With DFT (r2SCAN), we obtain for TiNb (P4/nmm) a lightness in the CIE L*a*b* color space of 77, a CIELAB red-green coordinate a* of 4, a color parameter b* of 3 and a CIELAB chroma of 5.

Calculations on Ni2FeTaO6 (R3) with r2SCAN+U yield an electron density-of-states effective mass of 46 m₀, an effective density of states in the conduction band at room temperature of 7.7e+21 cm⁻³, an energy separation to the next conduction band of the same spin of 0.00 eV, an effective mass of holes of 5.8 m₀, a valence-band density-of-states effective mass of 11 m₀ and a Nv at room temperature of 8.7e+20 cm⁻³.

With DFT (r2SCAN), we obtain for Li2Rh3B2 (Pbam) a mean atomic volume of 11.0 A^3/atom.

Calculations on Sc3SI4Br3 (P3m1) with r2SCAN+rVV10 yield a hole eff. mass (ab plane) of 1.1 m₀ and a c-axis hole mass mh,c of 5.4 m₀.

Calculations on NiPd3Ge2 (Ibam) with DFT (r2SCAN) yield a bandwidth of hyperbolic dispersion of 0.00 eV and an average imaginary part of the interband relative permittivity (800–2500 nm) of 38.

Calculations on YScCu2Ga2 (P-3m1) with DFT (r2SCAN) yield a shear modulus of 63.3 GPa, an elastic modulus (E) of 156 GPa, a Poisson ratio (ν) of 0.23, a mass per unit volume of 6.24 g/cm^3, a bulk modulus of 94.4 GPa and a universal anisotropy index (5G_V/GR + KV/KR − 6) of 0.27.

Calculations on ZrPtCuZn (F-43m) with DFT (r2SCAN) yield an average atomic basin volume of zirconium from Bader analysis of 12.8 Å³, an average atomic basin volume of platinum from Bader analysis of 22.7 Å³, an average atomic basin volume of copper from Bader analysis of 14.5 Å³ and an average atomic basin volume of zinc from Bader analysis of 13.0 Å³.

Calculations on Ni3Au2Ga8 (Cmmm) with DFT (r2SCAN) yield an absorption cross section per particle volume (C_abs/V) for a small sphere immersed in water, 400 to 700 nm of 15 μm²/μm³ and an absorption cross section per particle volume (C_abs/V) for a small sphere immersed in water, 700 to 1350 nm of 4.4 μm²/μm³.

Calculations on VNi14Sn (P4/mmm) with DFT (r2SCAN) yield a ρλ along the worst axis of 18.0 ×10⁻¹⁶ Ω m² and a degree of spin polarization of the current of 28 %.

With DFT (r2SCAN), we obtain for ZrMnAs (Pnma) a ρλ along the worst axis of 26.1 ×10⁻¹⁶ Ω m².

With DFT (r2SCAN), we obtain for K2Ba(CO3)2 (R-3m) an energy above hull (E_hull) of 36 meV atom⁻¹, a cohesive energy per atom of 5.40 eV per atom and a mass per unit volume of 3.12 g/cm^3.

With DFT (r2SCAN), we obtain for Ca3AuIn2 (P4/mmm) an ε2 at 3 eV excluding the intraband (Drude) term of 7.5 and an ε2 at 5 eV excluding the intraband (Drude) term of 4.1.